DFT results

According to r2SCAN-D4/SMD//B3LYP-D4, Ge-H bond cleavage in Ge(SiH3)2F-H (a cluster model of SiGe) by F⁻ in aqueous solution (associative alternative to the lowest reaction path identified, at 1 M etchant with 3 more explicit waters) (remark: this method missed its lab check; rough, as a constrained structure stands in for a saddle; ωB97M-V's barriers for Ge and SiGe are far above those from measured etch rates) has a Gibbs free energy barrier at 25 °C (largest rise from the reactants or any preceding minimum) of 130.8 kJ/mol.

According to r2SCAN+rVV10//rev-vdW-DF2, the reaction Ru(chd)(CO)* → Ru(CO)* + chd* on Ru(10-15) (chd: 1,3-cyclohexadiene) (remark: the same calculation in rev-vdW-DF2 missed its lab check) has a forward barrier E_a,fwd, referenced to the adsorbed reactant of 0.72 eV.

At the HSE06 (partly with r2SCAN force constants) + T-matrix level, a P-for-Be substitution in α-beryllia (q = +3) (remark: not checked against measurements; the defect's scattering is probably a little low; a weak resonance can come from the cell's size; from a small supercell, whose images affect the defect strongly; the force constants are rough) shows a phonon-scattering resonance frequency f_res of 7.4 THz.

According to binary-encounter-Bethe (BEB) theory on Hartree-Fock orbitals with an ωB97M-V threshold, gaseous tBuF (name: tert-butyl fluoride) (remark: not checked against measurements) has an ionization rate constant K_iz for Maxwellian electrons at T_e = 2 eV of 1.1e-16 m³/s, an ionization rate constant K_iz for Maxwellian electrons at T_e = 3 eV of 1.2e-15 m³/s, an ionization rate constant K_iz for Maxwellian electrons at T_e = 5 eV of 9.9e-15 m³/s and an ionization rate constant K_iz for Maxwellian electrons at T_e = 10 eV of 6.3e-14 m³/s.

At the LAK level, V_O defect in a stack of a-HfO2 sandwiched between W(110) electrodes (1.3 Å from the outermost atomic plane of the electrode at interface 2, coordinated by 1 Hf and 3 W, 8.8×10¹³ cm⁻²) (remark: one site in one model; only its sign was checked against measurements) shows a change in n-type Schottky barrier height, ΔSBH_n (positive with rising EWF) of 0.04 eV.

At the r2SCAN+rVV10 level, the reaction Hf(NEtMe)4 → HfC12H32N4(H)* (in which the surface's O-H bond parts, with what it took from the surface in brackets; Hf(NEtMe)4 = tetrakis(ethylmethylamido)hafnium) at a full inhibitor layer of butylphosphonic acid (bound by BuPO3H2 + OH* → PC4H10O3* + H2O; 3.3 per nm²) on a-HfO2 with a surface OH coverage of 6.7 per nm² (cell footprint 1.19 nm²) (remark: an unconfirmed saddle; one patch of a glass that a learned potential made) shows a Bader charge on the reacting O atom in the transition state of -1.29 e, a Bader charge on the reacting H atom in the transition state of 0.55 e, a Bader charge on the reacting Hf atom in the transition state of 2.40 e and a Bader charge on the reacting N atom in the transition state of -1.19 e.

According to harmonic transition-state theory on r2SCAN+rVV10//rev-vdW-DF2, the reaction cyclo[CCHCHCHCH]* → CHCHCHCHC* on Ru/Si-terminated CsCl-type RuSi(110) (remark: the same calculation in rev-vdW-DF2 missed its lab check on barriers) has a log10 k_f(200 °C) in s⁻¹ of -1.0, a log10 k_f(300 °C) in s⁻¹ of 1.5 and a log10 k_f(400 °C) in s⁻¹ of 3.2.

At the r2SCAN-D4/SMD//B3LYP-D4 with no outer waters level, the aqueous conversion of [Ge(C3H3O4)(OH)3] (tetrahedral, singlet, ligand bound by 1 carboxyl O, protonated at carboxyl O) to [Ge(C3H2O4)(OH)2(H2O)] (trigonal bipyramidal, singlet, ligand bound by 2 carboxyl O) (balanced by liquid water; ligand, in any protonation state: malonate) (remark: not checked against measurements) shows a standard Gibbs energy difference (products − reactants) at 25 °C of 8.0 kJ/mol.

At the ωB97M(2)//PBE0-D3(BJ) level, the gas-phase reaction Si(SiH3)(OMe)3 → Si(OMe)3 + SiH3 shows a bond-breaking enthalpy at 298 K of 335.7 kJ/mol.

According to r2SCAN+rVV10, cerium-doped o-Hf0.5Zr0.5O2 (Pbcn), dopant content 6.25% of cation sites (epitaxially strained to the (111) plane of the polar phase at +3% biaxial strain, in its own lowest-energy orientation, single Hf15Zr15Ce2O64 SQS) has an ECN(O) of 2.9 and a mean bond length at O sites of 2.107 Å.

According to r2SCAN, an isolated 0.47 nm thick (100) slab of Mo (molybdenum) (Im-3m) (3 monolayers) (remark: magnetic here, unlike the bulk, perhaps spuriously) has a largest atomic moment, m_max of 1.10 μB, a min. on-site moment μ_min (negative if antiparallel to μ_max) of -0.38 μB and a sum of local magnetic moments per 3-atom cell of 1.82 μB.

According to PBEsol, the band of the symmetric Si-C stretch of CH3 bonded to Si (one mode per cell) at the reacting site after the step Ge-H* + SiMe3(NMe2) → Ge-SiMe3* + HNMe2 on H-terminated Ge(100)-(2×1) (one H per dimer atom) (cell covering 1.3 square nanometres) (remark: not checked against measurements; the product may have lower forms; rough, from few k-points) has an in-plane IR intensity per cell (x + y) of 8.7 km/mol.